Q: What does GGA-PBEsol give for tetragonal Bi2O2S (bismuth oxysulphide) (I4/mmm)?
A: The second-order elastic constant C33 is 149.0 GPa and the second-order elastic constant C44 is 4.89 GPa.